DFT results

PET-OMAD-S (machine-learned potential) gives monoclinic ordered Sb₂Te₁.₅Se₁.₅ (space group No. 8) (-0.75% isotropic strain within the (001) plane) an E_strained − E_unstrained of 0.393 meV/atom and a mean biaxial stress (tension positive) of -0.301 GPa.